Simulation summary

formula & system & functional & remark & onset of the O K-edge absorption (where the cross-section reaches 0.25 Mb) [eV] & centroid of the O K-edge absorption (over 528 to 548 eV) [eV] & peak energy of the O K-edge absorption (the only peak) [eV] \\
\hline
a-InGaZnO4 cooled at a rate of 3 × 10¹² K/s & mean spectrum of 8 random O atoms, defect-free quenched configuration #4, spectral broadening 1 eV, measured ZnO peak used as the energy calibration standard & LAK with a full core hole on r2SCAN geometries & such values missed their lab check; a learned potential made the glass & 532.18 & 538.53 & 534.2 \\